Simulation summary

transition-state theory on optB88-vdW//r2SCAN+rVV10 predicts that Mo(CO)6 adsorbed on a full inhibitor layer of acetic acid (bound by AcOH → C2H3O2* + ½ H2; 7.4 per nm²) on bare W(110) surface (lateral cell area 1.48 nm², under 10 Pa of gas) (remark: not checked against measurements; with estimated vibrations) has a log10 of the equilibrium fractional coverage by the intact molecule at 250 °C, ignoring reactions of -8.8.
transition-state theory on HSE06-D3(BJ)//r2SCAN+rVV10 gives MoCl5 adsorbed on a full inhibitor layer of 1-octanethiol (bound by OctSH + OH* → C8H17S* + H2O; 4.5 per nm²) on a-Al2O3 (7.2 OH/nm²) (lateral cell area 1.11 nm², under 10 Pa of gas) (remark: not checked against measurements; its electronic state is in doubt; one patch of a glass that a learned potential made; the slab has a lower form; with estimated vibrations) a log10 of the equilibrium fractional coverage by the intact molecule at 400 °C, ignoring reactions of -9.5.
transition-state theory on r2SCAN+rVV10 predicts that (cyclopentadienyl)tris(dimethylamido)hafnium adsorbed on β-Si3N4(0001) with 6.0 × 10¹⁴ cm⁻² OH and 6.0 × 10¹⁴ cm⁻² NH (lateral cell area 1.50 nm², under 10 Pa of gas) (remark: not checked against measurements; the slab has a lower form) has a log10 of the equilibrium fractional coverage by the intact molecule at 250 °C, ignoring reactions of -8.8.
transition-state theory on rev-vdW-DF2//r2SCAN+rVV10 predicts that HfCl4 adsorbed on a full inhibitor layer of benzotriazole (bound by benzotriazole → C6H5N3*; 1.9 per nm²), less one molecule per cell, on bare Ru(0001) surface (lateral cell area 1.57 nm², under 10 Pa of gas) (remark: not checked against measurements; with estimated vibrations) has a log10 of the equilibrium fractional coverage by the intact molecule at 250 °C, ignoring reactions of 0.0.
transition-state theory on rev-vdW-DF2//r2SCAN+rVV10 predicts that tetrakis(ethylmethylamido)hafnium adsorbed on Si(100)-(2×1), with one H on each dimer atom (1.18 nm² cell, gas at 10 Pa) (remark: not checked against measurements) has a log10 of the equilibrium fractional coverage by the intact molecule at 250 °C, ignoring reactions of -9.2.
transition-state theory on ωB97M-V//r2SCAN+rVV10 predicts that MoO2Cl2 adsorbed on a full inhibitor layer of (dimethylamino)trimethylsilane (bound by SiMe3(NMe2) + H* → SiC3H9* + C2H7N; 2.7 per nm²) on amorphous WO3, OH coverage 4.1 nm⁻² (native WOx model) (lateral cell area 1.46 nm², under 10 Pa of gas) (remark: not checked against measurements; one patch of a glass that a learned potential made; with estimated vibrations) has a log10 of the equilibrium fractional coverage by the intact molecule at 400 °C, ignoring reactions of -10.0.
transition-state theory on r2SCAN+rVV10 predicts that WF6 adsorbed on a full inhibitor layer of (dimethylamino)trimethylsilane (bound by SiMe3(NMe2) + H* → SiC3H9* + C2H7N; 2.8 per nm²) on a-SiO2 (4.1 OH/nm²) (lateral cell area 1.45 nm², under 10 Pa of gas) (remark: not checked against measurements; one patch of a glass that a learned potential made; the slab has a lower form; with estimated vibrations) has a log10 of the equilibrium fractional coverage by the intact molecule at 400 °C, ignoring reactions of -9.9.
transition-state theory on rev-vdW-DF2//r2SCAN+rVV10 gives MoO2Cl2 adsorbed on a full inhibitor layer of aniline (bound by aniline + OH* → C6H6N* + H2O; 4.3 per nm²), less one molecule per cell, on a-InGaZnO4 (6.9 OH/nm²) (lateral cell area 1.16 nm², under 10 Pa of gas) (remark: not checked against measurements; one patch of a glass that a learned potential made; the slab has a lower form; with estimated vibrations) a log10 of the equilibrium fractional coverage by the intact molecule at 400 °C, ignoring reactions of -7.7.
transition-state theory on r2SCAN+rVV10 predicts that TaCl5 adsorbed on a full inhibitor layer of (dimethylamino)trimethylsilane (bound by SiMe3(NMe2) → SiC5H14N* + ½ H2; 2.0 per nm²), less one molecule per cell, on bare Mo(110) surface (lateral cell area 1.54 nm², under 10 Pa of gas) (remark: not checked against measurements; with estimated vibrations) has a log10 of the equilibrium fractional coverage by the intact molecule at 400 °C, ignoring reactions of 0.0.
transition-state theory on ωB97M-V//r2SCAN+rVV10 gives tetrakis(tert-butoxo)hafnium adsorbed on a-TiO2 (4.1 OH/nm²) (lateral cell area 1.46 nm², under 10 Pa of gas) (remark: not checked against measurements; crowded by its periodic images; one patch of a glass that a learned potential made) a log10 of the equilibrium fractional coverage by the intact molecule at 250 °C, ignoring reactions of 0.0.
transition-state theory on rev-vdW-DF2//r2SCAN+rVV10 predicts that HfCl4 adsorbed on a full inhibitor layer of bis(dimethylamino)dimethylsilane (bound by SiMe2(NMe2)2 → SiC4H12N* + C2H6N*; 1.1 per nm²) on TiN (100), bare (lateral cell area 1.78 nm², under 10 Pa of gas) (remark: not checked against measurements; its electronic state is in doubt; with estimated vibrations) has a log10 of the equilibrium fractional coverage by the intact molecule at 250 °C, ignoring reactions of 0.0.
transition-state theory on r2SCAN+rVV10 gives RuO4 adsorbed on a full inhibitor layer of methanesulfonic acid (bound by MeSO3H → CH3SO3* + ½ H2; 5.4 per nm²), less one molecule per cell, on bare Cu(111) (1.48 nm² cell, gas at 10 Pa) (remark: not checked against measurements; the inhibitors move aside, over an unknown barrier; the reference layer relaxed to a lower form; with estimated vibrations) a log10 of the equilibrium fractional coverage by the intact molecule at 250 °C, ignoring reactions of 0.0.
transition-state theory on ωB97M-V//r2SCAN+rVV10 predicts that tetrakis(dimethylamido)hafnium adsorbed on a full inhibitor layer of butylamine (bound by BuNH2 + OH* → C4H10N* + H2O; 4.2 per nm²) on amorphous HfO2 with 6.7 OH per nm² (1.19 nm² cell, gas at 10 Pa) (remark: not checked against measurements; one patch of a glass that a learned potential made; with estimated vibrations) has a log10 of the equilibrium fractional coverage by the intact molecule at 250 °C, ignoring reactions of -7.9.
transition-state theory on r2SCAN+rVV10 gives HfI4 adsorbed on bare cubic TaN(100), distorted (lateral cell area 1.54 nm², under 10 Pa of gas) (remark: not checked against measurements; a structure isn't fully relaxed; the ideal slab's distortion is peculiar to this cell) a log10 of the equilibrium fractional coverage by the intact molecule at 250 °C, ignoring reactions of 0.0.
transition-state theory on r2SCAN+rVV10 predicts that tetrakis(dimethylamido)hafnium adsorbed on a full inhibitor layer of butylphosphonic acid (bound by BuPO3H2 + OH* → PC4H10O3* + H2O; 4.7 per nm²), less one molecule per cell, on a-Ta2O5 (4.7 OH/nm²) (lateral cell area 1.27 nm², under 10 Pa of gas) (remark: not checked against measurements; one patch of a glass that a learned potential made; the reference layer relaxed to a lower form; the slab has a lower form; with estimated vibrations) has a log10 of the equilibrium fractional coverage by the intact molecule at 250 °C, ignoring reactions of -7.4.